{"compound": "4H-SiC", "space_group": "P63mc", "system": "Ag-on-C substitution, 4H, hexagonal carbon site, +3 charge state, electron-phonon scattering neglected, isotropic average", "method": "HSE06 (partly with r2SCAN force constants) + T-matrix and Boltzmann transport", "remark": "the same calculation in r2SCAN missed its lab check on dopants that give free carriers; the defect's scattering is probably a little low; from a small supercell, whose images affect the defect strongly", "k_L (300 K, defect conc. 1e17 cm⁻³) [W/(m·K)]": 467, "lattice thermal conductivity at room temperature for a defect concentration of 1 × 10¹⁸ cm⁻³ [W/(m·K)]": 444, "phonon thermal conductivity at room temperature and a defect density of 1 × 10¹⁹ cm⁻³ [W/(m·K)]": 357, "κ_L at room temperature with 1 × 10²⁰ defects/cm³ [W/(m·K)]": 151}